formula & system & method & C$_{Q}$(⁶⁹Ga) [MHz] & spin-up minus spin-down electron count in the atom's Voronoi cell [electrons] \\
\hline
gallium nitride & iron-sulfur pair (Fe$_{Ga}$–S$_{N}$), charge 0, spin 2, about Cs symmetry, nucleus: Ga with 4 N at 1.91 to 1.97 Å, 3.23 Å from the atom with the most spin, mean of 2 alike & PBEsol on HSE06 geometries & -9.44 & 0.011 \\